Calculated properties

Calculations on cubic boron monoarsenide in F-43m with HSE06 with spin-orbit coupling yield an excess of the least direct gap over the band gap by HSE06 with spin-orbit coupling of 2.15 eV and a narrowing of HSE06's band gap by spin-orbit coupling of 0.08 eV.
With HSE06 with spin-orbit coupling, we obtain for HgAs2 in P-3m1 an excess of the least direct gap over the band gap by HSE06 with spin-orbit coupling of 0.85 eV and a narrowing of HSE06's band gap by spin-orbit coupling of 0.11 eV.
Calculations on the gallium selenide Ga2Se5 in I4/m with HSE06 with spin-orbit coupling yield an excess of the least direct gap over the band gap by HSE06 with spin-orbit coupling of 0.05 eV and a narrowing of HSE06's band gap by spin-orbit coupling of 0.03 eV.
With HSE06 with spin-orbit coupling, we obtain for the hafnium tin oxide HfSnO4 in Cmmm an excess of the least direct gap over the band gap by HSE06 with spin-orbit coupling of 0.00 eV and a narrowing of HSE06's band gap by spin-orbit coupling of -0.01 eV.